- CrZnSF5 [P1]: hybrid DFT (HSE06) cell length a 6.321 angstrom, cell length b 6.945 angstrom, c lattice constant 7.192 angstrom
- ferroelectric RbH2PO4 [Fdd2], substitutional S on the O site (next to 1 H and 1 P), 1 in 16: hybrid DFT (HSE06) theoretical largest gap near EF 5.539 eV, theoretical occupied-unoccupied gap 5.539 eV